Computed values

trigonal Cs3RbNa2P2 (cesium rubidium sodium phosphide) in P3m1 by SG4 -> lowest Γ-point phonon frequency excluding acoustic modes (imaginary reported as negative) 25.24 cm^-1
cubic aluminum monophosphide, under biaxial strain of +1% in the (110) plane, other dimensions fixed by r2SCANh -> calculated minimum direct band gap 4.261 eV, E_strain 2.684 meV per atom, mean in-plane stress (negative in compression) 2.175 GPa; vs observed: unstrained AlP (zincblende, F-43m): smallest direct gap 3.62 eV (300 K, excitonic gap, photoluminescence)
orthorhombic Au-Ag-Sn compound Au4AgSn3 in Pmm2, uniaxially strained by +2% along [001] by optB88-vdW (remark: doubtful: it relaxed to a cell whose proportions differ from the given one's by over 8%) -> average volume per atom 23.4 Å³/atom
monoclinic MgCdS2 (magnesium cadmium sulfide) in Cm by PBEsol -> one-third of the trace of the high-frequency dielectric tensor 5.054, orientationally averaged refractive index in the long-wavelength limit 2.248
trigonal zinc(II) iodide (ZnI2) in P-3m1 by PET-MAD-S 1.6+D3(BJ) (machine-learned potential) -> average volume per atom 31.5 Å³/atom
monoclinic Zn2SnSeS3 in Cm by PET-OMat-S (machine-learned potential) -> modulus of rigidity (Hill average) 21.99 GPa, Young's modulus (Voigt–Reuss–Hill average) 54.31 GPa, highest zone-center phonon frequency of the computed cell 325.5 cm^-1, ΔE_mix vs. I-42m Zn2SnSe4 and I-42m Zn2SnS4 2.789 meV per atom, ν (Hill average) 0.235, longitudinal sound velocity vl (polycrystalline) 3.904 km s⁻¹
orthorhombic Co2Ni2AsP in Imma by HSE03 (remark: doubtful: the average over energy may be far from the value at the Fermi level itself, and can even change the other way) -> N(E) within ~0.4 eV of EF 0.228 states/eV per atom
tetragonal YRuSi (yttrium ruthenium silicide) in P4/nmm by PBEsol -> calculated bandgap energy 0.00 eV
cubic Ta-Ru-In compound TaRu2In in Fm-3m by MACE-MPA-0 (machine-learned potential) -> average volume per atom 16.1 Å³/atom
monoclinic In4PbGe3Te4 in Cm by rVV10 -> formation enthalpy -0.13 eV/atom
tetragonal Rb2NbSeCl5 in I4mm, under 2 GPa pressure by r2SCAN -> static k value 7.1
TiBiSe2 in P-6m2 by TM -> total magnetic moment per atom 0.15 μB per atom
monoclinic CsSnF2Br in Cm, uniaxially strained by -0.75% along [010] by HSE06 -> calculated bandgap energy 3.79 eV
trigonal WMoSi2C4 in P3m1, uniaxially strained by +1% along [0001] by r2SCAN (remark: without LO-TO splitting) -> highest phonon wavenumber at q = 0 (without LO–TO splitting) 808 cm^-1
tetragonal Mo-V-Ru compound Mo4VRu in P4/mmm by r2SCAN -> crystallographic density Dx 9.923 g/cc, average nearest-neighbour interatomic distance 2.674 angstrom, unit-cell parameter a 3.097 angstrom, unit cell dimension c 9.351 angstrom, mean bond length between the Mo site and its 14 nearest neighbours 2.864 angstrom
cubic tungsten dinitride (WN2) in Fd-3m, +1.2% biaxial strain parallel to (001) by r2SCAN (remark: without LO-TO splitting) -> highest phonon wavenumber at q = 0 (without LO–TO splitting) 1239 cm^-1
orthorhombic InGaSTe in Pmn2_1 by PBEsol -> crystallographic density Dx 5.529 g/cc, average nearest-neighbour interatomic distance 2.477 angstrom, unit-cell parameter a 4.061 angstrom, unit cell dimension c 10.53 angstrom, avg. distance from Te to its 3 NNs 2.721 angstrom
rhombohedral Mg2Cd3S5 (magnesium cadmium sulfide) in R-3m, +1% biaxial strain parallel to (10-10) by PBEsol -> average volume per atom 19.0 Å³/atom
tetragonal B2NP in P-4m2, -1.2% biaxial strain parallel to (110) by PET-OMat-S (machine-learned potential) -> isotropic average of the lattice thermal conductivity tensor at 300 K 85.12 W/m-K, κL (⊥ c, 300 K) 89.63 W/m-K, κL,c(300 K) 76.10 W/m-K, orientation-averaged phonon thermal conductivity at 300 K for isotopically pure material 90.38 W/m-K
CV2 in P-3m1 by SCAN (remark: doubtful) -> average electron speed at the Fermi level 2.289 10⁵ m/s
monoclinic Rb2HfCl2I4 in C2/m, uniaxially strained by -1% along [100] by PBEsol -> lowest Γ-point phonon frequency excluding acoustic modes (imaginary reported as negative) 10.60 cm^-1
tetragonal Al4P2AsSb in I-42m by r2SCAN -> calculated minimum direct band gap 1.427 eV
monoclinic Rb2BaSn2Te4 (rubidium barium tin telluride) in C2/m, lattice fixed to that of Cs2BaSn2Te4 by HSE06 -> average nearest-neighbour interatomic distance 3.184 angstrom, mean bond length between the Rb site and its 14 nearest neighbours 4.287 angstrom
triclinic AgZnVSO3 in P1 by MACE-MPA-0 (machine-learned potential) (remark: without LO-TO splitting) -> highest phonon wavenumber at q = 0 (without LO–TO splitting) 821 cm^-1